compound; symmetry; functional; result; observed
FeLiAs; P4/nmm, tetragonal; GGA-PBE; "density of states within about 0.2 eV of the Fermi energy 0.603 states/eV per atom; spin polarization near E_F -50.27 %; largest on-site spin moment 0.467 μ_B"; -
alpha-Fe; -; revPBE; "density of states within about 0.2 eV of the Fermi energy 0.923 states/eV per atom; average electron speed at the Fermi level 4.152 10⁵ m/s; spin polarization near E_F 47.53 %; largest on-site spin moment 2.191 μ_B"; ordered moment = 2.2 μB (bcc, for Fe, 0 K, neutron diffraction)